Calculated properties

Hg$_6$Cd$_{11}$SnSe$_6$S$_{12}$ (1-10) [P1] / r²SCAN+rVV10 / surface energy 0.35 J/m2
AcSnGe (015) [Imma] / r²SCAN / surface energy 0.59 J/m2
Au5In [R32], (0001) surface / r²SCAN+rVV10 / surface energy 1.02 J/m2
Mg$_2$Cu (101) [Fddd] / r²SCAN / surface energy 1.00 J/m2
NiPt$_3$Al$_6$ (11-20) [P3m1], spin polarisation off / r²SCAN / surface energy 1.63 J/m2
SmNb$_3$O$_9$ (010) [Pna2$_1$] / r²SCAN / surface energy 0.96 J/m2
L12 HoGa$_3$ (210) / r²SCAN / surface energy 0.96 J/m2
Hf$_{26}$N$_{35}$ (201) [C2/m] / r²SCAN / surface energy 1.29 J/m2